Relaxed structures from a DFT study of an Al vacancy near the interface of pseudomorphic Al0.25Ga0.75N on GaN(0001)

They can include metastable forms and reference structures, such as a clean host or a free molecule. Learned potentials proposed many of the starting structures, and made any amorphous part.

A periodic cell (Al19Ga140N160, charge -2, net moment 1 μB), relaxed in r2SCAN:
319
Lattice="12.7344 0 0 0 11.0283 0 0 0 25.7721" pbc="T T T"
N -0.001 1.839 0.719
N 3.18 1.836 0.671
N 6.366 1.826 0.708
N 9.553 1.836 0.672
N 1.585 4.594 0.716
N 4.764 4.601 0.708
N 7.968 4.601 0.709
N 11.147 4.594 0.716
N -0.001 7.352 0.668
N 3.178 7.356 0.715
N 6.366 7.354 0.668
N 9.555 7.356 0.715
N 1.59 10.109 0.718
N 4.77 10.104 0.715
N 7.962 10.104 0.715
N 11.142 10.109 0.718
Ga 1.596 0.922 1.33
Ga 4.77 0.92 1.321
Ga 7.962 0.919 1.321
Ga 11.136 0.922 1.33
Ga 3.182 3.671 1.321
Ga 6.366 3.676 1.303
Ga 9.55 3.671 1.322
Ga 12.733 3.676 1.341
Ga 1.585 6.435 1.326
Ga 4.778 6.437 1.32
Ga 7.954 6.437 1.32
Ga 11.147 6.435 1.326
Ga -0.001 9.183 1.329
Ga 3.182 9.189 1.339
Ga 6.366 9.184 1.324
Ga 9.55 9.189 1.339
N 1.592 0.919 3.295
N 4.771 0.919 3.29
N 7.961 0.919 3.29
N 11.14 0.919 3.295
N 3.181 3.673 3.29
N 6.366 3.676 3.281
N 9.55 3.673 3.291
N 12.733 3.675 3.302
N 1.588 6.434 3.293
N 4.776 6.436 3.289
N 7.956 6.436 3.289
N 11.144 6.434 3.293
N 3.181 9.19 3.3
N 6.366 9.188 3.291
N 9.55 9.19 3.3
N 12.733 9.187 3.294
Ga -0.001 1.837 3.923
Ga 3.183 1.838 3.923
Ga 6.366 1.84 3.911
Ga 9.549 1.838 3.923
Ga 1.592 4.595 3.921
Ga 4.776 4.594 3.911
Ga 7.955 4.594 3.911
Ga 11.14 4.595 3.921
Ga -0.001 7.351 3.926
Ga 3.183 7.35 3.92
Ga 6.366 7.352 3.921
Ga 9.549 7.35 3.92
Ga 1.59 10.109 3.923
Ga 4.775 10.11 3.919
Ga 7.957 10.11 3.919
Ga 11.142 10.109 3.923
N -0.001 1.837 5.884
N 3.182 1.838 5.883
N 6.366 1.838 5.876
N 9.55 1.838 5.883
N 1.591 4.595 5.882
N 4.775 4.595 5.876
N 7.958 4.595 5.876
N 11.141 4.595 5.882
N -0.001 7.352 5.885
N 3.182 7.351 5.881
N 6.366 7.352 5.882
N 9.55 7.351 5.881
N 1.59 10.109 5.883
N 4.774 10.109 5.881
N 7.958 10.109 5.881
N 11.142 10.109 5.883
Ga 1.591 0.918 6.516
Ga 4.776 0.919 6.513
Ga 7.956 0.919 6.513
Ga 11.141 0.918 6.516
Ga 3.184 3.676 6.513
Ga 6.366 3.676 6.511
Ga 9.548 3.676 6.513
Ga 12.733 3.676 6.516
Ga 1.591 6.432 6.516
Ga 4.774 6.431 6.513
Ga 7.958 6.431 6.513
Ga 11.14 6.432 6.516
Ga -0.001 9.19 6.517
Ga 3.183 9.19 6.516
Ga 6.366 9.19 6.514
Ga 9.549 9.19 6.516
N 1.59 0.918 8.472
N 4.775 0.918 8.469
N 7.957 0.918 8.469
N 11.141 0.918 8.472
N 3.183 3.676 8.47
N 6.366 3.676 8.47
N 9.549 3.676 8.47
N 12.733 3.676 8.474
N 1.591 6.433 8.472
N 4.774 6.432 8.469
N 7.958 6.432 8.469
N 11.141 6.433 8.472
N 3.182 9.19 8.473
N 6.366 9.19 8.47
N 9.549 9.19 8.473
N 12.733 9.19 8.473
Ga -0.001 1.836 9.112
Ga 3.183 1.838 9.109
Ga 6.366 1.837 9.11
Ga 9.549 1.838 9.109
Ga 1.592 4.595 9.112
Ga 4.774 4.595 9.11
Ga 7.959 4.595 9.11
Ga 11.14 4.595 9.112
Ga -0.001 7.351 9.111
Ga 3.183 7.35 9.112
Ga 6.366 7.351 9.108
Ga 9.549 7.35 9.111
Ga 1.59 10.109 9.113
Ga 4.776 10.11 9.111
Ga 7.957 10.11 9.111
Ga 11.142 10.109 9.113
N -0.001 1.835 11.064
N 3.183 1.838 11.058
N 6.366 1.835 11.061
N 9.55 1.838 11.058
N 1.593 4.596 11.064
N 4.772 4.596 11.062
N 7.96 4.596 11.062
N 11.139 4.596 11.064
N 3.183 7.349 11.064
N 9.55 7.349 11.064
N -0.001 7.352 11.06
N 6.366 7.351 11.057
N 1.588 10.11 11.065
N 4.777 10.11 11.063
N 7.956 10.11 11.063
N 11.144 10.11 11.065
Ga 1.592 0.919 11.711
Ga 4.773 0.919 11.711
Ga 7.959 0.919 11.711
Ga 11.139 0.919 11.711
Ga -0.001 3.676 11.7
Ga 3.183 3.674 11.711
Ga 6.366 3.676 11.699
Ga 9.549 3.674 11.711
Ga 1.589 6.433 11.712
Ga 4.776 6.433 11.711
Ga 7.956 6.433 11.711
Ga 11.143 6.433 11.712
Ga -0.001 9.187 11.713
Ga 3.183 9.19 11.701
Ga 6.366 9.188 11.71
Ga 9.549 9.189 11.701
N 6.366 3.676 13.636
N 12.733 3.675 13.64
N 3.182 9.189 13.64
N 9.549 9.189 13.64
N 1.621 0.936 13.662
N 4.744 0.936 13.661
N 7.988 0.937 13.661
N 11.111 0.935 13.662
N 3.183 3.64 13.661
N 9.549 3.64 13.661
N 1.559 6.45 13.664
N 4.805 6.45 13.662
N 7.926 6.45 13.662
N 11.173 6.45 13.664
N 6.366 9.154 13.66
N 12.733 9.153 13.665
Ga -0.001 1.838 14.294
Al 3.183 1.838 14.278
Ga 6.366 1.84 14.297
Al 9.549 1.838 14.278
Ga 1.591 4.593 14.295
Ga 4.777 4.594 14.297
Ga 7.955 4.593 14.297
Ga 11.141 4.594 14.295
Al -0.001 7.35 14.282
Ga 3.184 7.351 14.296
Al 6.366 7.352 14.279
Ga 9.549 7.351 14.296
Ga 1.592 10.108 14.295
Ga 4.775 10.109 14.295
Ga 7.957 10.109 14.295
Ga 11.14 10.108 14.295
N 3.182 1.837 16.158
N 9.551 1.837 16.158
N -0.001 1.873 16.239
N 6.366 1.875 16.236
N 1.56 4.576 16.238
N 4.807 4.576 16.237
N 7.925 4.576 16.237
N 11.172 4.576 16.238
N -0.001 7.35 16.167
N 3.182 7.387 16.238
N 6.366 7.354 16.159
N 9.55 7.387 16.238
N 1.621 10.09 16.24
N 4.743 10.09 16.237
N 7.989 10.091 16.237
N 11.11 10.09 16.241
Ga 1.601 0.924 16.859
Ga 4.769 0.925 16.866
Ga 7.963 0.925 16.866
Ga 11.131 0.924 16.859
Ga 3.187 3.667 16.866
Al 6.366 3.676 16.875
Ga 9.544 3.667 16.866
Al 12.733 3.676 16.855
Ga 1.587 6.434 16.864
Ga 4.784 6.434 16.867
Ga 7.947 6.434 16.867
Ga 11.145 6.434 16.864
Al 3.185 9.188 16.855
Ga 6.366 9.182 16.865
Al 9.546 9.188 16.855
Ga 12.733 9.18 16.86
N 6.365 3.676 18.744
N 12.733 3.674 18.734
N 3.18 9.189 18.735
N 9.551 9.189 18.735
N 1.619 0.934 18.806
N 4.731 0.939 18.795
N 8 0.939 18.795
N 11.112 0.934 18.806
N 3.179 3.629 18.796
N 9.552 3.629 18.796
N 1.559 6.448 18.809
N 11.173 6.448 18.809
N 4.812 6.461 18.797
N 7.92 6.461 18.797
N 12.733 9.147 18.808
N 6.366 9.162 18.808
Al 3.187 1.84 19.417
Al 9.545 1.84 19.417
Ga 12.733 1.847 19.418
Ga 1.595 4.581 19.43
Ga 11.136 4.581 19.43
Al -0.001 7.343 19.419
Ga 3.193 7.353 19.431
Al 6.366 7.354 19.42
Ga 9.539 7.353 19.431
Ga 1.6 10.103 19.419
Ga 4.768 10.118 19.431
Ga 7.964 10.119 19.431
Ga 11.132 10.102 19.419
Ga 6.366 1.863 19.49
Ga 4.798 4.584 19.491
Ga 7.934 4.583 19.49
N 6.366 1.668 21.343
N 3.171 1.831 21.302
N 9.561 1.831 21.303
N 4.63 4.683 21.344
N 8.102 4.682 21.344
N -0.001 7.35 21.305
N 6.366 7.366 21.303
N -0.001 1.871 21.374
N 1.525 4.566 21.377
N 11.206 4.566 21.376
N 3.152 7.419 21.377
N 9.58 7.419 21.377
N 1.611 10.098 21.375
N 4.713 10.059 21.377
N 8.019 10.059 21.377
N 11.121 10.097 21.375
Ga 1.601 0.929 21.97
Ga 4.784 0.929 21.957
Ga 7.947 0.929 21.958
Ga 11.131 0.928 21.97
Ga 3.204 3.678 21.958
Ga 9.528 3.677 21.959
Al 12.733 3.671 21.976
Ga 1.591 6.421 21.959
Ga 4.779 6.423 21.956
Ga 7.953 6.424 21.957
Ga 11.141 6.421 21.959
Ga -0.001 9.177 21.969
Al 3.167 9.191 21.974
Ga 6.366 9.192 21.957
Al 9.564 9.19 21.975
N 1.621 0.938 23.938
N 4.724 0.927 23.937
N 8.006 0.927 23.938
N 11.11 0.938 23.938
N 3.165 3.629 23.938
N 9.565 3.629 23.939
N 12.733 3.669 23.877
N 1.553 6.449 23.933
N 11.179 6.449 23.933
N 4.803 6.474 23.937
N 7.929 6.473 23.937
N 12.733 9.148 23.936
N 3.171 9.192 23.877
N 6.366 9.155 23.933
N 9.56 9.193 23.877
N 6.365 3.677 24.132
Al 3.183 1.838 24.532
Ga 6.365 1.802 24.482
Al 9.548 1.838 24.533
Ga 12.733 1.84 24.528
Ga 1.584 4.589 24.52
Ga 4.743 4.615 24.482
Ga 7.988 4.615 24.484
Ga 11.147 4.589 24.521
Al -0.001 7.347 24.53
Ga 3.178 7.358 24.519
Al 6.366 7.355 24.527
Ga 9.554 7.358 24.519
Ga 1.591 10.109 24.527
Ga 4.766 10.104 24.517
Ga 7.964 10.104 24.517
Ga 11.141 10.109 24.527

A periodic cell (Al19Ga140N160, charge -2, net moment 1 μB), relaxed in r2SCAN:
319
Lattice="12.7344 0 0 0 11.0283 0 0 0 25.7721" pbc="T T T"
N 3.178 1.839 0.682
N 6.363 1.816 0.73
N 9.55 1.839 0.676
N 12.732 1.841 0.723
N 1.581 4.596 0.726
N 4.743 4.614 0.747
N 7.976 4.611 0.73
N 11.146 4.596 0.719
N 3.175 7.36 0.725
N 6.364 7.356 0.679
N 9.555 7.36 0.721
N 12.732 7.354 0.674
N 1.588 10.111 0.723
N 4.767 10.104 0.721
N 7.961 10.105 0.719
N 11.142 10.112 0.723
Ga 1.595 0.925 1.337
Ga 4.774 0.922 1.331
Ga 7.955 0.923 1.328
Ga 11.131 0.927 1.334
Ga 3.179 3.675 1.341
Ga 6.364 3.678 1.276
Ga 9.543 3.677 1.328
Ga 12.728 3.678 1.347
Ga 1.584 6.436 1.336
Ga 4.775 6.44 1.339
Ga 7.955 6.434 1.329
Ga 11.143 6.436 1.331
Ga 3.18 9.193 1.347
Ga 6.366 9.187 1.331
Ga 9.548 9.192 1.343
Ga 12.731 9.186 1.335
N 1.589 0.92 3.301
N 4.766 0.919 3.302
N 7.962 0.92 3.3
N 11.139 0.921 3.299
N 3.175 3.672 3.308
N 6.364 3.678 3.281
N 9.552 3.674 3.3
N 12.731 3.677 3.308
N 1.586 6.435 3.301
N 4.774 6.443 3.307
N 7.955 6.441 3.301
N 11.143 6.435 3.298
N 3.179 9.192 3.308
N 6.365 9.192 3.299
N 9.55 9.192 3.306
N 12.732 9.188 3.3
Ga 3.181 1.838 3.932
Ga 6.365 1.846 3.908
Ga 9.548 1.84 3.928
Ga 12.731 1.839 3.927
Ga 1.589 4.596 3.929
Ga 4.778 4.594 3.91
Ga 7.951 4.594 3.908
Ga 11.137 4.596 3.926
Ga 3.181 7.353 3.929
Ga 6.366 7.356 3.929
Ga 9.548 7.353 3.925
Ga 12.731 7.352 3.931
Ga 1.588 10.111 3.928
Ga 4.774 10.112 3.926
Ga 7.956 10.113 3.924
Ga 11.14 10.111 3.926
N 3.18 1.838 5.893
N 6.365 1.84 5.88
N 9.55 1.839 5.89
N 12.732 1.839 5.889
N 1.589 4.597 5.891
N 4.773 4.596 5.881
N 7.957 4.596 5.879
N 11.141 4.597 5.889
N 3.18 7.354 5.891
N 6.366 7.354 5.891
N 9.55 7.354 5.888
N 12.732 7.354 5.891
N 1.589 10.111 5.89
N 4.774 10.11 5.889
N 7.957 10.11 5.888
N 11.142 10.111 5.888
Ga 1.589 0.92 6.521
Ga 4.776 0.921 6.515
Ga 7.955 0.921 6.513
Ga 11.14 0.92 6.519
Ga 3.184 3.679 6.516
Ga 6.365 3.677 6.511
Ga 9.546 3.679 6.514
Ga 12.732 3.677 6.52
Ga 1.59 6.434 6.521
Ga 4.774 6.432 6.515
Ga 7.957 6.432 6.514
Ga 11.14 6.434 6.52
Ga 3.182 9.192 6.52
Ga 6.366 9.192 6.519
Ga 9.549 9.191 6.518
Ga 12.732 9.192 6.52
N 1.59 0.919 8.478
N 4.774 0.92 8.474
N 7.957 0.92 8.473
N 11.142 0.919 8.476
N 3.182 3.677 8.475
N 6.366 3.677 8.473
N 9.549 3.678 8.473
N 12.733 3.677 8.479
N 1.59 6.434 8.478
N 4.773 6.434 8.474
N 7.958 6.434 8.473
N 11.141 6.434 8.477
N 3.182 9.191 8.479
N 6.366 9.191 8.476
N 9.55 9.191 8.478
N 12.733 9.191 8.477
Ga 3.183 1.839 9.109
Ga 6.366 1.838 9.109
Ga 9.549 1.839 9.108
Ga 12.733 1.837 9.114
Ga 1.592 4.596 9.113
Ga 4.774 4.596 9.11
Ga 7.958 4.596 9.109
Ga 11.14 4.596 9.112
Ga 3.183 7.351 9.113
Ga 6.366 7.352 9.108
Ga 9.549 7.351 9.112
Ga 12.733 7.353 9.112
Ga 1.589 10.11 9.114
Ga 4.775 10.111 9.112
Ga 7.957 10.111 9.111
Ga 11.142 10.11 9.113
N 0 1.836 11.067
N 3.183 1.839 11.061
N 6.367 1.836 11.064
N 9.551 1.838 11.059
N 1.594 4.597 11.067
N 4.773 4.597 11.065
N 7.961 4.597 11.064
N 11.14 4.597 11.066
N 3.183 7.35 11.067
N 9.551 7.35 11.066
N 0 7.353 11.063
N 6.367 7.352 11.059
N 1.589 10.11 11.068
N 4.777 10.111 11.066
N 7.957 10.111 11.064
N 11.145 10.11 11.067
Ga 1.593 0.92 11.711
Ga 4.774 0.92 11.709
Ga 7.96 0.92 11.708
Ga 11.141 0.92 11.71
Ga -0.001 3.676 11.7
Ga 3.184 3.675 11.71
Ga 6.367 3.676 11.697
Ga 9.55 3.675 11.709
Ga 1.59 6.434 11.712
Ga 4.777 6.434 11.71
Ga 7.957 6.434 11.709
Ga 11.143 6.435 11.711
Ga -0.001 9.188 11.713
Ga 3.183 9.191 11.7
Ga 6.367 9.189 11.708
Ga 9.55 9.191 11.699
N 0.001 3.675 13.641
N 6.367 3.676 13.637
N 3.183 9.19 13.641
N 9.552 9.191 13.639
N 1.622 0.936 13.664
N 4.744 0.936 13.661
N 7.99 0.937 13.66
N 11.113 0.936 13.662
N 3.184 3.641 13.663
N 9.552 3.641 13.66
N 1.56 6.451 13.666
N 4.806 6.451 13.663
N 7.929 6.452 13.661
N 11.175 6.452 13.664
N 0 9.153 13.668
N 6.367 9.155 13.659
Ga 0 1.838 14.293
Al 3.184 1.837 14.274
Ga 6.368 1.839 14.29
Al 9.552 1.838 14.273
Ga 1.591 4.594 14.292
Ga 4.778 4.594 14.292
Ga 7.959 4.595 14.29
Ga 11.143 4.595 14.292
Al 0 7.351 14.281
Ga 3.184 7.352 14.293
Al 6.368 7.354 14.274
Ga 9.552 7.353 14.292
Ga 1.593 10.109 14.294
Ga 4.776 10.108 14.291
Ga 7.959 10.109 14.291
Ga 11.141 10.109 14.294
N 3.181 1.837 16.156
N 9.555 1.836 16.153
N 0.001 1.873 16.24
N 6.369 1.873 16.231
N 1.561 4.577 16.239
N 4.809 4.576 16.237
N 7.93 4.578 16.232
N 11.177 4.578 16.236
N 0.001 7.35 16.169
N 3.183 7.388 16.239
N 6.367 7.356 16.156
N 9.555 7.389 16.235
N 1.623 10.09 16.242
N 4.745 10.089 16.235
N 7.991 10.089 16.234
N 11.113 10.091 16.241
Ga 1.6 0.923 16.859
Ga 4.769 0.923 16.857
Ga 7.969 0.923 16.856
Ga 11.133 0.924 16.859
Al -0.001 3.676 16.854
Ga 3.185 3.665 16.853
Al 6.374 3.673 16.856
Ga 9.552 3.666 16.856
Ga 1.587 6.435 16.861
Ga 4.787 6.439 16.853
Ga 7.952 6.438 16.857
Ga 11.146 6.434 16.863
Ga -0.001 9.181 16.86
Al 3.187 9.19 16.854
Ga 6.369 9.185 16.862
Al 9.549 9.189 16.855
N 0.003 3.674 18.736
N 6.376 3.673 18.731
N 3.183 9.186 18.736
N 9.553 9.191 18.735
N 1.622 0.934 18.807
N 4.728 0.935 18.784
N 8.006 0.938 18.784
N 11.115 0.935 18.806
N 3.184 3.631 18.794
N 9.561 3.628 18.784
N 1.562 6.447 18.81
N 11.175 6.449 18.809
N 4.814 6.457 18.794
N 7.922 6.469 18.784
N 0 9.147 18.809
N 6.367 9.162 18.807
Ga -0.001 1.845 19.422
Al 3.19 1.834 19.416
Al 9.547 1.841 19.417
Ga 1.593 4.582 19.425
Ga 4.811 4.577 19.398
Ga 11.137 4.583 19.433
Al -0.001 7.345 19.422
Ga 3.193 7.355 19.425
Al 6.374 7.357 19.418
Ga 9.541 7.357 19.434
Ga 1.601 10.101 19.42
Ga 4.771 10.118 19.433
Ga 7.967 10.121 19.434
Ga 11.133 10.104 19.423
Ga 6.37 1.844 19.467
Ga 7.956 4.594 19.466
N 6.352 1.665 21.309
N 3.174 1.823 21.302
N 9.557 1.838 21.299
N 4.566 4.717 21.29
N 8.109 4.7 21.308
N 0.006 7.349 21.307
N 6.374 7.366 21.302
N 0.004 1.871 21.377
N 1.554 4.565 21.377
N 11.211 4.569 21.377
N 3.171 7.392 21.377
N 9.585 7.427 21.377
N 1.618 10.086 21.375
N 4.715 10.052 21.378
N 8.018 10.071 21.378
N 11.123 10.102 21.376
Ga 1.599 0.916 21.98
Ga 4.793 0.923 21.973
Ga 11.125 0.935 21.977
Ga 7.934 0.952 21.968
Ga 3.172 3.63 22.005
Al 0.001 3.669 21.984
Ga 9.512 3.683 21.969
Ga 1.588 6.424 21.978
Ga 7.966 6.423 21.971
Ga 11.141 6.424 21.968
Ga 4.807 6.474 22.003
Al 3.174 9.184 21.984
Ga 6.375 9.199 21.968
Al 9.563 9.199 21.983
Ga 12.731 9.178 21.977
N 1.622 0.938 23.942
N 4.726 0.928 23.941
N 7.996 0.938 23.938
N 11.107 0.942 23.941
N 3.169 3.631 23.95
N 9.554 3.636 23.938
N -0.001 3.674 23.88
N 1.554 6.45 23.94
N 4.805 6.469 23.948
N 7.928 6.472 23.939
N 11.178 6.452 23.936
N 12.732 9.149 23.939
N 3.173 9.188 23.88
N 6.366 9.155 23.936
N 9.557 9.196 23.881
N 6.346 3.689 24.076
Al 3.189 1.835 24.547
Al 9.537 1.846 24.536
Ga 12.73 1.843 24.534
Ga 6.36 1.879 24.485
Ga 1.586 4.59 24.538
Ga 4.796 4.585 24.524
Ga 7.92 4.584 24.485
Ga 11.132 4.589 24.525
Al 12.73 7.349 24.54
Ga 3.182 7.356 24.537
Al 6.373 7.354 24.542
Ga 9.546 7.356 24.526
Ga 1.593 10.108 24.535
Ga 4.771 10.112 24.527
Ga 7.96 10.12 24.523
Ga 11.136 10.113 24.533

A periodic cell (Al19Ga140N160, charge +3), relaxed in r2SCAN:
319
Lattice="12.7344 0 0 0 11.0283 0 0 0 25.7721" pbc="T T T"
N 3.188 1.844 0.647
N 9.544 1.844 0.647
N 4.793 4.6 0.643
N 7.94 4.6 0.643
N -0.001 1.848 0.697
N 6.366 1.853 0.69
N 1.592 4.601 0.703
N 11.14 4.601 0.703
N -0.001 7.36 0.66
N 3.183 7.364 0.707
N 6.366 7.37 0.664
N 9.55 7.364 0.707
N 1.593 10.117 0.702
N 4.772 10.125 0.692
N 7.96 10.125 0.692
N 11.14 10.118 0.702
Ga 1.591 0.929 1.345
Ga 11.141 0.929 1.345
Ga 3.183 3.674 1.334
Ga 6.366 3.696 1.343
Ga 9.549 3.674 1.334
Ga 4.78 6.451 1.343
Ga 7.952 6.451 1.343
Ga -0.001 9.192 1.349
Ga 4.746 0.925 1.363
Ga 7.986 0.925 1.363
Ga -0.001 3.68 1.361
Ga 1.581 6.445 1.353
Ga 11.151 6.445 1.353
Ga 3.178 9.202 1.363
Ga 6.366 9.203 1.352
Ga 9.555 9.202 1.363
N 1.594 0.927 3.286
N 4.774 0.926 3.29
N 7.957 0.926 3.289
N 11.138 0.927 3.286
N 3.189 3.681 3.273
N 6.366 3.681 3.272
N 9.543 3.681 3.273
N 12.733 3.681 3.296
N 1.589 6.439 3.291
N 4.776 6.434 3.278
N 7.955 6.434 3.278
N 11.143 6.439 3.291
N -0.001 9.194 3.291
N 3.185 9.196 3.297
N 6.366 9.195 3.288
N 9.547 9.196 3.297
Ga -0.001 1.842 3.942
Ga 3.18 1.846 3.945
Ga 6.366 1.845 3.943
Ga 9.553 1.846 3.945
Ga 1.593 4.6 3.939
Ga 4.774 4.599 3.94
Ga 7.958 4.599 3.94
Ga 11.14 4.6 3.939
Ga -0.001 7.358 3.948
Ga 3.182 7.355 3.941
Ga 6.366 7.355 3.94
Ga 9.55 7.355 3.941
Ga 1.589 10.116 3.943
Ga 4.775 10.112 3.948
Ga 7.957 10.112 3.948
Ga 11.143 10.116 3.943
N -0.001 1.838 5.886
N 3.183 1.841 5.886
N 6.366 1.841 5.884
N 9.549 1.841 5.886
N 1.593 4.595 5.884
N 4.776 4.595 5.882
N 7.957 4.595 5.882
N 11.139 4.595 5.884
N -0.001 7.353 5.891
N 3.184 7.352 5.885
N 6.366 7.353 5.883
N 9.548 7.352 5.885
N 1.591 10.111 5.888
N 4.775 10.112 5.889
N 7.957 10.112 5.889
N 11.141 10.111 5.888
Ga 1.59 0.92 6.534
Ga 4.774 0.921 6.534
Ga 7.958 0.921 6.534
Ga 11.142 0.92 6.534
Ga 3.183 3.678 6.534
Ga 6.366 3.678 6.535
Ga 9.549 3.678 6.534
Ga 12.733 3.677 6.532
Ga 1.591 6.433 6.532
Ga 4.774 6.433 6.532
Ga 7.958 6.433 6.532
Ga 11.14 6.433 6.532
Ga -0.001 9.191 6.534
Ga 3.182 9.19 6.534
Ga 6.366 9.19 6.534
Ga 9.55 9.19 6.534
N 1.591 0.917 8.483
N 4.774 0.917 8.484
N 7.957 0.917 8.483
N 11.141 0.917 8.483
N 3.183 3.674 8.483
N 6.366 3.673 8.486
N 9.549 3.674 8.483
N 12.733 3.674 8.485
N 1.591 6.429 8.483
N 4.774 6.429 8.482
N 7.957 6.429 8.482
N 11.141 6.429 8.483
N 3.182 9.187 8.486
N 6.366 9.186 8.483
N 9.55 9.187 8.486
N 12.733 9.188 8.484
Ga -0.001 1.834 9.123
Ga 3.182 1.836 9.121
Ga 6.366 1.833 9.124
Ga 9.55 1.836 9.121
Ga 1.591 4.592 9.123
Ga 4.773 4.593 9.124
Ga 7.959 4.593 9.124
Ga 11.141 4.592 9.123
Ga -0.001 7.349 9.12
Ga 3.182 7.347 9.122
Ga 6.366 7.348 9.12
Ga 9.55 7.347 9.122
Ga 1.589 10.107 9.123
Ga 4.775 10.106 9.122
Ga 7.957 10.106 9.122
Ga 11.143 10.107 9.123
N -0.001 1.83 11.082
N 3.182 1.832 11.076
N 6.366 1.828 11.083
N 9.55 1.832 11.076
N 1.593 4.589 11.082
N 4.772 4.589 11.082
N 7.96 4.589 11.082
N 11.139 4.589 11.082
N -0.001 7.345 11.076
N 3.183 7.341 11.081
N 6.366 7.344 11.076
N 9.55 7.341 11.081
N 1.589 10.105 11.081
N 4.776 10.103 11.08
N 7.956 10.103 11.08
N 11.144 10.105 11.081
Ga 1.592 0.914 11.714
Ga 4.771 0.912 11.71
Ga 7.961 0.912 11.71
Ga 11.14 0.914 11.714
Ga 3.182 3.667 11.714
Ga 6.366 3.669 11.702
Ga 9.55 3.667 11.714
Ga 12.733 3.669 11.705
Ga 1.589 6.426 11.714
Ga 4.776 6.426 11.713
Ga 7.956 6.426 11.713
Ga 11.143 6.426 11.714
Ga -0.001 9.181 11.711
Ga 3.181 9.182 11.7
Ga 6.366 9.18 11.71
Ga 9.551 9.182 11.7
N 1.622 0.929 13.684
N 4.74 0.925 13.681
N 7.992 0.926 13.681
N 11.11 0.929 13.684
N 3.183 3.631 13.686
N 9.548 3.631 13.686
N 6.366 3.664 13.662
N 12.733 3.667 13.664
N 1.56 6.438 13.684
N 4.805 6.438 13.685
N 7.926 6.438 13.685
N 11.172 6.439 13.684
N 6.366 9.142 13.68
N 12.733 9.145 13.68
N 3.18 9.177 13.656
N 9.551 9.177 13.656
Ga -0.001 1.829 14.287
Al 3.182 1.829 14.276
Ga 6.366 1.821 14.271
Al 9.55 1.829 14.276
Ga 1.591 4.583 14.289
Ga 4.775 4.583 14.284
Ga 7.957 4.583 14.284
Ga 11.141 4.584 14.289
Al -0.001 7.342 14.271
Ga 3.182 7.34 14.282
Al 6.366 7.339 14.272
Ga 9.55 7.34 14.282
Ga 1.59 10.1 14.281
Ga 4.772 10.096 14.275
Ga 7.96 10.096 14.275
Ga 11.142 10.1 14.281
N 3.185 1.832 16.189
N 6.366 1.846 16.244
N 9.547 1.832 16.189
N -0.001 7.34 16.176
N 6.366 7.334 16.183
N 4.741 10.075 16.247
N 7.99 10.075 16.247
N -0.001 1.863 16.259
N 1.565 4.561 16.267
N 4.813 4.559 16.268
N 7.919 4.559 16.269
N 11.167 4.561 16.267
N 3.186 7.369 16.256
N 9.546 7.369 16.256
N 1.622 10.082 16.251
N 11.11 10.082 16.251
Ga 1.595 0.911 16.839
Ga 4.769 0.901 16.823
Ga 7.963 0.901 16.823
Ga 11.137 0.911 16.839
Al 6.366 3.634 16.819
Ga 3.188 3.662 16.848
Ga 9.543 3.662 16.848
Al 12.733 3.663 16.846
Ga 1.582 6.425 16.837
Ga 4.781 6.421 16.835
Ga 7.951 6.421 16.835
Ga 11.15 6.425 16.837
Al 3.179 9.175 16.828
Ga 6.366 9.172 16.824
Al 9.553 9.175 16.828
Ga 12.733 9.174 16.834
N 3.179 9.168 18.732
N 9.553 9.168 18.732
N 1.633 0.938 18.815
N 4.74 0.907 18.808
N 7.992 0.907 18.808
N 11.099 0.938 18.815
N 6.366 3.584 18.755
N 12.733 3.672 18.755
N 1.556 6.439 18.81
N 4.817 6.421 18.835
N 7.915 6.421 18.835
N 11.175 6.439 18.81
N 6.366 9.135 18.793
N 12.733 9.145 18.804
N 3.22 3.644 18.859
N 9.511 3.644 18.859
Ga -0.001 1.834 19.398
Al 3.195 1.827 19.396
Ga 6.366 1.751 19.416
Al 9.537 1.826 19.396
Ga 1.592 4.588 19.4
Ga 4.847 4.567 19.362
Ga 7.885 4.567 19.362
Ga 11.139 4.588 19.4
Al -0.001 7.346 19.397
Ga 3.174 7.341 19.382
Ga 9.558 7.341 19.382
Al 6.366 7.353 19.389
Ga 1.594 10.098 19.387
Ga 4.763 10.07 19.381
Ga 7.969 10.07 19.381
Ga 11.138 10.098 19.387
N 3.26 1.837 21.295
N 9.472 1.837 21.295
N -0.001 7.342 21.294
N 6.366 7.39 21.288
N 4.738 10.074 21.348
N 7.994 10.074 21.348
N 12.733 1.874 21.365
N 1.607 4.565 21.374
N 11.124 4.566 21.374
N 3.182 7.378 21.355
N 9.55 7.38 21.355
N 1.624 10.092 21.352
N 11.108 10.093 21.352
N 5.156 4.569 21.481
N 7.575 4.571 21.481
Ga 4.888 0.914 21.888
Ga 7.844 0.914 21.888
Ga 1.608 0.914 21.962
Ga 11.124 0.914 21.962
Ga 3.179 3.608 22.01
Ga 9.553 3.608 22.01
Al 12.733 3.669 21.965
Ga 1.58 6.436 21.975
Ga 11.152 6.436 21.975
Ga 4.79 6.584 22.001
Ga 7.942 6.585 22.002
Ga -0.001 9.185 21.962
Al 3.171 9.204 21.958
Ga 6.366 9.222 21.96
Al 9.561 9.205 21.959
N 6.366 4.311 22.129
N 6.366 4.035 23.414
N 3.173 9.207 23.847
N 9.559 9.208 23.847
N 1.634 0.955 23.91
N 4.754 0.962 23.866
N 7.979 0.962 23.866
N 11.098 0.956 23.91
N 3.186 3.647 23.921
N 9.546 3.647 23.921
N 12.733 3.686 23.851
N 1.554 6.463 23.922
N 4.802 6.51 23.918
N 7.93 6.511 23.919
N 11.178 6.463 23.922
N -0.001 9.163 23.915
N 6.366 9.172 23.913
Al 3.183 1.841 24.538
Al 9.55 1.842 24.538
Ga -0.001 1.851 24.529
Ga 1.564 4.612 24.543
Ga 11.168 4.612 24.543
Ga 4.697 4.674 24.5
Ga 8.035 4.675 24.499
Al -0.001 7.37 24.546
Ga 1.584 10.124 24.536
Ga 4.752 10.088 24.528
Ga 7.98 10.089 24.528
Ga 11.148 10.124 24.536
Ga 6.366 1.593 24.601
Ga 3.147 7.393 24.551
Al 6.366 7.391 24.566
Ga 9.585 7.393 24.551
